Crystal & System & Functional & Remark & Bond length d(C-H) [Å] & C–C bond distance to the adsorbed species [Å] \\
\hline
(101) facet of SiO2 in the α-cristobalite phase capped with 4.9 OCH3 per nm² & surface C atom (bonded to 3 H, and to C of the adsorbate; 1.6 Å above the adsorbate-free surface's top heavy atom) beside reacted AlMe3 (split into C2H6Al (on O) and C2H6 (with CH3 from the slab, with no bond to the surface)), coverage 0.61 per nm² & r2SCAN+rVV10 & other products may be lower & 1.09 & 1.52 \\